First-principles data

Crystal & Case & Functional & Remark & E$_{a}$ of defect diffusion in charge state +2, 100–400 °C [eV] & Base-10 logarithm of the diffusivity prefactor D$_{0}$ in cm²/s in the +2 charge state, 100–400 °C \\
\hline
oxygen vacancy in low-density amorphous InGaZnO$_{4}$ (5.53 g/cm³) & 168-atom supercell, sample 2 & r2SCAN + transition-state theory & a learned potential made the glass; not checked against measurements & 1.76 & -2.7 \\